formula, space group, theory, refractive index at 589 nm (across c), refractive index at 589 nm (along c)
BaBiSe2F, #129, r2SCAN shifted to the HSE06 gap with spin–orbit coupling, 2.92, 2.84